Computed values

compound & system & theory & remark & highest occupied electronic level measured from that of the polar Pca2_1 structure, with energies lined up at the anions [eV] & conduction band minimum relative to that of the polar Pca21 phase (aligned at the anions) [eV] \\
\hline
aluminum and vanadium co-doped o-HfO2 (Pbcn), dopant contents 6.25% Al and 6.25% V of cation sites & stress-free, one quasi-random Hf28Al2V2O64 cell & HSE06 on r2SCAN+rVV10 geometries & not checked against measurements & -0.18 & -0.03 \\
monoclinic (P21/c) Hf0.25Zr0.75O2 with Al on 12.5% of the cation sites and compensating vacancies on 3.12% of the O sites & stress-free, one quasi-random Zr21Hf7Al4O62 cell & HSE06 on r2SCAN+rVV10 geometries & not checked against measurements; a more distorted form of the stress-free polar phase is lower & 0.00 & 0.00 \\
non-polar orthorhombic (Pbcn) Hf0.5Zr0.5O2 with Al on 6.25% of the cation sites and Cl on 3.12% of the anion sites & stress-free, one quasi-random Hf15Zr15Al2O62Cl2 cell & HSE06 on r2SCAN+rVV10 geometries & not checked against measurements & -0.31 & 0.13 \\